DFT results

Crystal; Symmetry; System; Method; Remark; Energy of formation [eV/atom]; experimental value
trigonal In3B3As4Sb2; P3m1; -; HSE; doubtful: it includes the strain energy of another functional's geometry; 0.28; -
tetragonal Fe2AgSe2; I4/mmm; -; revTPSS; -; 0.03; -
rhombohedral Mn3Sn2O2; R-3m; -; GGA-PBEsol; -; -0.68; -
orthorhombic AuPd4NiSn2; Amm2; -; SevenNet-0 (machine-learned potential); -; -0.36; -
monoclinic GePb5C2; Pm; -; WC; doubtful: it includes the strain energy of another functional's geometry; 0.60; -
orthorhombic SrNb6O16; Amm2; -; DFT-LDA; doubtful: it includes the strain energy of another functional's geometry; -2.97; -
hexagonal ordered In0.25Al0.75S; P6_3mc; -; r²SCAN+D3(BJ); -; -0.96; -
orthorhombic Na3NbS2Se2; Cmm2; -; PET-OMat-S (machine-learned potential); -; -1.03; -
trigonal CaYZn2Ga2; P-3m1; -; optB88-vdW; doubtful: it includes the strain energy of another functional's geometry; -0.54; -
Sc5In3; P4/mmm; -; GGA-PBEsol; -; -0.39; -
MgLi2SiTe4; I-42m; -; vdW-DF-cx; -; -0.59; -
rhombohedral CuCPS; R3m; R3m order with 55% unlike pairs; GGA-PBEsol; -; 0.55; -
Sn2Pt3SSe9; Cm; -; rMS-RPBEl; doubtful: it includes the strain energy of another functional's geometry; -0.31; -
hexagonal Zr3Ti3CoSeS; P-6; -; HSE; -; -0.81; -
AuAg; P21/m; -; optB88-vdW; doubtful: it includes the strain energy of another functional's geometry; -0.04; Ag0.5Au0.5 (alloy, Fm-3m): formation enthalpy -0.95 kcal/mol (solid solution)
rhombohedral ordered Hg0.5Zn0.5S; R3m; -; AM05; -; -0.41; -
tetragonal Mg4As2N; I4/mmm; -; r²SCAN; -; -0.74; -
VPt4Si5; P3m1; -; r²SCAN+SOC; -; -0.50; -
trigonal RbFeGaF6; P312; -; HSE; -; -2.80; -
orthorhombic Cu2ZnSiTe4; Aem2; -; GGA-PBEsol; -; -0.09; -
Ba4Ga; I4/m; -; HSE; -; -0.18; -
trigonal TiVMn4; P-3m1; -; SevenNet-0 (machine-learned potential); -; -0.23; -
tetragonal La4Ni6Pt2SiGe7; I-42m; -; AM05; doubtful: it includes the strain energy of another functional's geometry; -0.82; -
triclinic Mg3ZnGe2Si2O12; P1; -; r²SCAN; -; -2.58; -